According to PBEsol, Sc3MgZr4Pt8 [#221] has a magnetic moment of 0.00 μB per atom. At the r2SCAN+rVV10 level, cubic CsPbF3 [Pm-3m] shows a magnetic moment of 0.00 μB per atom. According to r2SCAN+rVV10, NaTi2S4 [#10] (remark: the magnetic order is undecided) has a magnetic moment of 0.01 μB per atom. According to r2SCAN, LiLuPd2 [Fm-3m] has a magnetic moment of 0.00 μB per atom. At the r2SCAN+rVV10 level, Tl2Te3Br [#63] shows a magnetic moment of 0.00 μB per atom. At the r2SCAN level, LaHgAlSe4 [#40] shows a magnetic moment of 0.00 μB per atom. According to r2SCAN+rVV10, Pb2AcF7 [R3m] has a magnetic moment of 0.00 μB per atom. According to r2SCAN+rVV10, Ga2SnI4 [#12] has a magnetic moment of 0.00 μB per atom. According to r2SCAN, Li2CN2 [#139] has a magnetic moment of 0.00 μB per atom. According to r2SCAN+rVV10, CrSeBr [#109] has a magnetic moment of 1.00 μB per atom. According to r2SCAN, LaIr2Al [R-3m] has a magnetic moment of 0.00 μB per atom. According to r2SCAN, Pm2Pt4P3 [#119] (remark: 4f moments left out) has a magnetic moment of 0.00 μB per atom. At the r2SCAN+rVV10 level, Ba4HgBi2 [#140] shows a magnetic moment of 0.17 μB per atom. According to r2SCAN, KNa2MgP [#129] has a magnetic moment of 0.00 μB per atom. According to HSE06, Zn2BeSe3 [Imm2] has a magnetic moment of 0.00 μB per atom. According to r2SCAN, LaTlPb2 [#123] has a magnetic moment of 0.00 μB per atom. At the HSE06 level, CdSbS2Cl [#62] shows a magnetic moment of 0.00 μB per atom. At the r2SCAN level, Ta2FeH2 [I4/mmm] shows a magnetic moment of 0.00 μB per atom. According to r2SCAN+rVV10, Na11Ni4Ga2Al [#115] has a magnetic moment of 0.00 μB per atom. At the r2SCAN+rVV10 level, Cs2Ag3BH4 [#160] shows a magnetic moment of 0.00 μB per atom. At the r2SCAN level, ScCuBe [#187] shows a magnetic moment of 0.00 μB per atom. At the r2SCAN level, NaInO2 [#166] shows a magnetic moment of 0.00 μB per atom. At the r2SCAN level, ZnCN2 [#131] shows a magnetic moment of 0.00 μB per atom. According to r2SCAN, BaCN2 [#166] has a magnetic moment of 0.00 μB per atom.